First-principles data

1. ordered Ga$_{0.5}$Al$_{0.5}$As$_{0.5}$Sb$_{0.5}$ (space group No. 160), $\mathrm{Ga_{As}}^{0}$, 28-site supercell, all Δμ = 0 relative to the elemental phases: PBE (remark: doubtful: it includes the strain energy of another functional's geometry) formation energy 1.86 eV
2. ordered Ga$_{0.2}$Al$_{0.8}$ (space group No. 2), $\mathrm{V_{Al}}^{0}$ (next to 9 Al and 3 Ga), supercell of 35 atoms, under aluminum-rich conditions: PBEsol formation energy 0.62 eV
3. GaP (gallium phosphide), $\mathrm{Ga_{i}}^{0}$, supercell of 32 atoms, under phosphorus-rich conditions: SevenNet-l3i5+D3(BJ) (machine-learned potential) formation energy 3.29 eV
4. zirconium carbosulfide MAX phase, $\mathrm{C_{S}}^{0}$, 32-site supercell, all Δμ = 0 relative to the elemental phases: PBEsol formation energy 3.89 eV